According to LAK on r²SCAN geometries, an O atom (bonded to 1 Ga and 3 Zn; 3.25 Å from the defect) at an O vacancy holding one H (charge +1; as H on metal; the missing O was bonded to 2 In and 2 Zn; nearest metals In at 1.9 Å, In at 2.4 Å, Zn at 2.8 Å, Zn at 2.8 Å and Zn at 3.0 Å) in a-InGaZnO4 obtained at a quenching rate of 270 K ps⁻¹ (remark: such values missed their lab check; a learned potential made the glass) has an oxygen-17 quadrupolar coupling C_Q of 2.89 MHz.